Simulation summary

rutile ruthenium(IV) oxide(110), 9.5 Å film; HSE06; mean density of states in a window of roughly ±0.2 eV centred on EF: 0.461 states/eV per atom